DFT results

Compound, Space group, System, Method, Remark, Result
rhombohedral AlNdO3, -, -, DFT-HSE06, 4f levels left out, calculated band gap 5.73 eV
Ca6Sn2NH, Fm-3m, "temperature: 600, bands: hse06, carriers: holes, doping: 19", perturbation theory (r²SCAN), -, "electronic permittivity, as AMSET was given it 12.8"